With PBE+D3(BJ), we obtain for W2Mo2Se3Te5 (space group Pm) (+3.38% shear strain between [100] and [010]) an electronic DOS in a window of about ±0.4 eV centered on the Fermi energy of 0.316 states/eV per atom, a ΔE vs. the undeformed cell of 4.565 meV/atom and a stress in shear of 1.881 GPa.
With AM05, we obtain for rock salt HfN (space group Fm$\bar{3}$m) an electronic DOS in a window of about ±0.2 eV centered on the Fermi energy of 0.301 states/eV per atom and a mean carrier speed at the Fermi energy of 10.98 10⁵ m/s.